Computed values

r2SCAN ΔSCF gives a Pd-for-Hf substitution (PdHf) in monoclinic hafnium(IV) oxide (charge 0, atom: O with 3 Hf at 2.06 to 2.11 Å, 2.8 Å from the defect) (remark: such values missed their lab check) a core-level O 1s binding-energy shift (relative to the same site in the perfect crystal) of -0.72 eV, a core-level O 1s binding-energy shift (relative to the mean over O's sites in the perfect crystal) of -0.48 eV, an initial-state part of the O 1s shift (relative to the same site in the perfect crystal) of -0.72 eV and a final-state (screening) part of the O 1s shift (relative to the same site in the perfect crystal) of 0.00 eV.
LAK ΔSCF on r2SCAN geometries predicts that an O atom (neighbours Ga at 1.87 Å (which has 5 O), In at 2.06 Å (5 O), In at 2.22 Å (5 O); 2.8 Å from the defect) at an O vacancy holding two H (charge 0; as two H on metals; the missing O was bonded to 1 In and 2 Ga; nearest metals Ga at 1.6 Å, In at 2.2 Å, Ga at 2.5 Å, Zn at 2.9 Å and Ga at 3.6 Å) in amorphous InGaZnO4 with a low mass density of 5.53 g cm⁻³ (remark: not checked against measurements; a learned potential made the glass) has a core-level O 1s binding-energy shift (relative to its element's mean in the defect-free film) of -0.46 eV.
r2SCAN ΔSCF predicts that an O atom (of a hydroxyl; neighbours In at 2.18 Å (which has 6 O), In at 2.22 Å (6 O), In at 2.38 Å (7 O); H at 0.980 Å; 0.98 Å from the defect) at interstitial H (charge +1; as a hydroxyl; nearest metals In at 2.6 Å, In at 2.7 Å, In at 2.7 Å, In at 3.0 Å and Ga at 3.0 Å) in amorphous In-Ga oxide (In:Ga = 1:1) (remark: a learned potential made the glass; includes a lasting rearrangement of the glass; without the cell's charged background, about 0.2 eV higher per unit of positive charge) has a core-level O 1s binding-energy shift (relative to its element's mean in the defect-free film) of 1.69 eV.
PBEsol ΔSCF on r2SCAN+rVV10 geometries predicts that an O atom (in C2H8HfInO3; bonded to Hf and In; accepting an H bond from O) of the adsorbed product of the step Hf-O-H* + InMe3 → Hf-O-InMe2* + CH4 (earlier: HfCl4 binds at O-H and loses Cl as HCl, then H2O replaces the grafted group's Cl with OH, releasing HCl (three times)) on α-cristobalite SiO2 (101) with silanol number α_OH = 4.9 nm⁻² (single silanols) (adsorbed at a surface density of 0.61 × 10¹⁴ per cm²) (remark: not checked against measurements; the product may have lower forms) has a core-level O 1s binding-energy shift (relative to O bonded to 2 H in gaseous H2O) of -4.22 eV.
r2SCAN ΔSCF gives an O atom (neighbours Ga at 1.86 Å (which has 4 O), Zn at 2.09 Å (3 O), In at 2.12 Å (6 O), Zn at 2.13 Å (4 O); 3.5 Å from the defect) at an O vacancy (charge 0; the missing O was bonded to 3 In and 1 Zn; nearest metals In at 1.8 Å, Zn at 1.8 Å, In at 2.2 Å, In at 2.9 Å and Zn at 3.7 Å) in a-InGaZnO (In:Ga:Zn = 1:1:2) (remark: not checked against measurements; a learned potential made the glass) a core-level O 1s binding-energy shift (relative to its element's mean in the defect-free film) of 0.09 eV.
r2SCAN ΔSCF gives an O–Ge defect pair (O(i)–Ge(Ga)) in beta-gallium sesquioxide (charge +1, on the Ga site with 6 O at 1.94 to 2.08 Å and the O site with 3 Ga at 1.84 to 1.94 Å, atom: O with 1 O at 1.43 Å and 1 Ge at 1.85 Å, part of the defect) (remark: such values missed their lab check) a core-level O 1s binding-energy shift (relative to the mean over O's sites in the perfect crystal) of 1.96 eV, an initial-state part of the O 1s shift (relative to the mean over O's sites in the perfect crystal) of 1.81 eV and a final-state (screening) part of the O 1s shift (relative to the mean over O's sites in the perfect crystal) of 0.15 eV.
r2SCAN ΔSCF predicts that an O atom (of a hydroxyl; neighbours Ga at 1.94 Å (which has 5 O), Zn at 2.03 Å (4 O); H at 0.968 Å; 0.97 Å from the defect) at interstitial H (charge +1; as a hydroxyl; nearest metals Ga at 2.5 Å, Zn at 2.5 Å, Zn at 2.6 Å, Zn at 2.7 Å and In at 2.8 Å) in a-InGaZnO (In:Ga:Zn = 1:1:4) (remark: a learned potential made the glass; without the cell's charged background, about 0.2 eV higher per unit of positive charge) has a core-level O 1s binding-energy shift (relative to its element's mean in the defect-free film) of 1.76 eV.
LAK ΔSCF on r2SCAN geometries gives an O atom (neighbours Ga at 1.88 Å (which has 4 O), Zn at 1.94 Å (4 O), Ga at 2.07 Å (5 O)) in amorphous In-Ga-Zn oxide (In:Ga:Zn = 3:1:2) (defect-free, quenched sample 4) (remark: not checked against measurements; a learned potential made the glass) a core-level O 1s binding-energy shift (relative to its element's mean in the defect-free film) of 0.00 eV.
r2SCAN ΔSCF on r2SCAN+rVV10 geometries predicts that an O atom (bonded to C, and to Al of the surface; accepting an H bond from O) of intact adsorbed acetylacetone (enol) on clean RuAl(110) surface (adsorbed at a surface density of 1.00 × 10¹⁴ per cm²) (remark: not checked against measurements) has a core-level O 1s binding-energy shift (relative to O bonded to C in gaseous Hacac, after adding the adsorbate-free surface's work function) of -1.52 eV, an initial-state part of the O 1s shift (relative to O bonded to C in gaseous Hacac, after adding the adsorbate-free surface's work function) of 1.08 eV and a final-state (screening) part of the O 1s shift (relative to O bonded to C in gaseous Hacac, after adding the adsorbate-free surface's work function) of -2.60 eV.
r2SCAN ΔSCF on HSE06 geometries gives an O atom (bonded to 2 Si at 1.58 to 1.60 Å with an angle of 164°; 5.9 Å into the amorphous SiO2 from the interface) in a stack of atomistic model 2 of the all-amorphous HfO2-on-SiO2 stack (remark: atoms' shifts narrowly missed their lab check; one small model of the interface; includes this model's interface dipole) a core-level O 1s binding-energy shift (relative to the mean line inside the amorphous HfO2) of 1.97 eV.
r2SCAN ΔSCF on r2SCAN+rVV10 geometries gives an O atom (in Cl3MoO; bonded to Mo) of the adsorbed product of the step O-H* + MoOCl4 → O-MoOCl3* + HCl on hydroxylated α-Al2O3(0001) surface with 15.3 bridging OH groups per nm² (adsorbed at a surface density of 0.73 × 10¹⁴ per cm²) (remark: not checked against measurements; the product may have lower forms; less sure, as electrons probably drifted into a level that the hole pulls down) a core-level O 1s binding-energy shift (relative to O bonded to Mo in gaseous MoOCl4) of -4.05 eV and a final-state (screening) part of the O 1s shift (relative to O bonded to Mo in gaseous MoOCl4) of -1.16 eV.
r2SCAN ΔSCF gives an O atom (neighbours In at 2.13 Å (which has 6 O), In at 2.13 Å (5 O), In at 2.21 Å (6 O), In at 2.31 Å (5 O); 2.99 Å from the defect) at an O vacancy holding one H (charge +1; as H on metal; the missing O was bonded to 4 In; nearest metals In at 2.2 Å, In at 2.2 Å, In at 2.4 Å, In at 2.6 Å and In at 3.6 Å) in In2O3 (amorphous) (remark: not checked against measurements; a learned potential made the glass; includes a lasting rearrangement of the glass; without the cell's charged background, about 0.2 eV higher per unit of positive charge) a core-level O 1s binding-energy shift (relative to its element's mean in the defect-free film) of -0.07 eV.
PBEsol ΔSCF on r2SCAN+rVV10 geometries predicts that an O atom (in O3Ru; bonded to Ru, and to Pt of the surface; one of 2 alike) of the adsorbed product of the step RuO4 → RuO3* + O* on clean (111) surface of platinum (adsorbed at a surface density of 0.94 × 10¹⁴ per cm²) (remark: not checked against measurements; the program warned about the relaxation's electronic state; the product may have lower forms) has a core-level O 1s binding-energy shift (relative to O bonded to Ru in gaseous RuO4, after adding the adsorbate-free surface's work function) of -3.49 eV.
PBEsol ΔSCF on r2SCAN+rVV10 geometries predicts that an O atom (bonded to C and Al, and to Ti of the surface) of intact adsorbed AlMe2(OiPr) on clean C54-TiSi2(001) (adsorbed at a surface density of 0.64 × 10¹⁴ per cm²) (remark: not checked against measurements; the thin slab distorts; the surface is metastable, as it has a lower form; a bond of the surface opens) has a core-level O 1s binding-energy shift (relative to O bonded to C and Al in gaseous AlMe2(OiPr), after adding the adsorbate-free surface's work function) of -1.13 eV.
HSE06 ΔSCF on r2SCAN geometries predicts that an O atom (of a hydroxyl; neighbours Zn at 1.99 Å (which has 4 O), In at 2.17 Å (5 O), In at 2.59 Å (6 O); H at 1.010 Å; 1.01 Å from the defect) at interstitial H (charge +1; as a hydroxyl; nearest metals Zn at 2.4 Å, In at 2.6 Å, In at 2.7 Å, Zn at 2.8 Å and Ga at 2.9 Å) in a-InGaZnO (In:Ga:Zn = 2:2:1) (remark: a learned potential made the glass; without the cell's charged background, about 0.2 eV higher per unit of positive charge) has a core-level O 1s binding-energy shift (relative to its element's mean in the defect-free film) of 0.83 eV.
LAK ΔSCF on r2SCAN geometries gives an O atom (of a hydroxyl; neighbours Zn at 1.98 Å (which has 3 O), Zn at 2.05 Å (5 O), Ga at 2.26 Å (4 O); H at 1.033 Å; 1.03 Å from the defect) at interstitial H (charge -1; as a hydroxyl; nearest metals Zn at 2.3 Å, Zn at 2.4 Å, Ga at 2.6 Å, Ga at 2.6 Å and Ga at 2.9 Å) in amorphous Ga-Zn oxide (Ga:Zn = 1:2) (remark: a learned potential made the glass; metals trap two of the electrons, and in HSE06 such forms are almost never as stable as charge +1; without the cell's charged background, about 0.2 eV higher per unit of positive charge) a core-level O 1s binding-energy shift (relative to its element's mean in the defect-free film) of 0.09 eV.
PBEsol ΔSCF on r2SCAN geometries gives an O atom (bonded to 2 Ti at 1.85 to 2.08 Å and 1 Hf at 2.06 Å; 2.4 Å from the defect's centre; 1.5 Å outside the electrode's outer plane) at interstitial F (2.5 Å into the amorphous HfO2 from the electrode's outer plane) in a stack of amorphous HfO2 between TiN(001) electrodes with 5.2 more O per nm² (remark: atoms' shifts narrowly missed their lab check; one small model of the interface; the stack has a lower, rebuilt form; includes a wider rearrangement of the stack; atoms move off their sites; the shift's zero is unsure by a few tenths of an eV) a core-level O 1s binding-energy shift (relative to the mean line 3 to 5.5 Å from the metal in the amorphous HfO2 without the defect) of -0.69 eV, an initial-state part of the O 1s shift (relative to the mean line 3 to 5.5 Å from the metal in the amorphous HfO2 without the defect) of 0.14 eV and a final-state (screening) part of the O 1s shift (relative to the mean line 3 to 5.5 Å from the metal in the amorphous HfO2 without the defect) of -0.83 eV.
PBEsol ΔSCF on r2SCAN+rVV10 geometries predicts that an O atom (in O3Ru; bonded to Ru, and to 2 Si of the surface; one of 2 alike) of reacted RuO4 (split into O2Ru (on Si) and 2 × O (on Si)) on (OH + H)/Si(100)-(2×1) (one pair per dimer, all OH on one side of the row) (adsorbed at a surface density of 0.85 × 10¹⁴ per cm²) (remark: not checked against measurements; other products may be lower) has a core-level O 1s binding-energy shift (relative to O bonded to Ru in gaseous RuO4) of -3.35 eV.
HSE06 ΔSCF gives an O atom (bonded to 3 Al at 1.79 to 1.84 Å; 2.5 Å from the defect's centre; 5.2 Å into the amorphous Al2O3 from the interface) at an O vacancy (charge -2; 4.4 Å into the amorphous Al2O3 from the interface) in a stack of Al2O3 on SiO2 (both amorphous) (remark: atoms' shifts narrowly missed their lab check; one small model of the interface; includes a wider rearrangement of the stack) a core-level O 1s binding-energy shift (relative to the mean line inside the amorphous Al2O3 without the defect) of -1.28 eV.